* a-SiO2 slab with 4.1 surface OH per nm², reaction C4H10O3P* + H2 → BuPO3H2 + H* at a full inhibitor layer of butylphosphonic acid (bound by BuPO3H2 + OH* → PC4H10O3* + H2O; 3.4 per nm²), 1.45 nm² supercell, gas pressure 10 Pa: transition-state theory on r2SCAN+rVV10 (remark: this method missed its lab check on layers' densities and losses; one patch of a glass that a learned potential made; the loss may only thin the layer; the slab has a lower form) log₁₀ of the net reaction rate per surface site (s⁻¹) at 150 °C, side reactions ignored -14.9, log₁₀ of the net reaction rate per surface site (s⁻¹) at 250 °C, side reactions ignored -11.8, log₁₀ of the net reaction rate per surface site (s⁻¹) at 350 °C, side reactions ignored -9.7, log₁₀ of the net reaction rate per surface site (s⁻¹) at 450 °C, side reactions ignored -8.3